Calculated properties

When Ba1 Hf2 Mg2 O7 (space group I4/mmm, no. 139) is calculated with r²SCAN shifted to the HSE06 gap, the E_onset (direct absorption, α = 1/μm) is 5.69 eV, the calculated absorption onset relative to the band gap is 0.48 eV, the E_onset (direct absorption, α = 10/μm) is 6.26 eV, the α at 589 nm (direct transitions only) is 0.00 per μm and the photovoltaic efficiency limit of a 0.5 μm film from direct optical transitions is 0.0 %.

When As1 La1 O3 (space group R3m, no. 160) is calculated with r2SCAN, the 4p-projected electron count per As site in the occupied bands is 1.7, the arsenic 4p band centre (filled states only, valence band top at zero) is -3.01 eV, the 2p-projected electron count per O site in the occupied bands is 4.8 and the oxygen 2p band centre (filled states only, valence band top at zero) is -2.04 eV.

We ran r2SCAN on As1 O6 Sc1 Sr2 (space group Fm-3m, no. 225) and found that its atomic volume is 11.9 Å³/atom.

We ran r2SCAN on As1 Br1 O4 Th1 (space group C2/m, no. 12) and found that its EFG tensor eigenvalue V_zz for Th is 7.74 ×10²¹ V/m², its η of the EFG at Th is 0.29, its absolute value of the nuclear quadrupole coupling constant of thorium is 582 MHz, its maximum thorium nuclear quadrupole resonance (NQR) frequency is 172 MHz, its EFG tensor eigenvalue V_zz for As is 6.06 ×10²¹ V/m² and its η of the EFG at As is 0.45.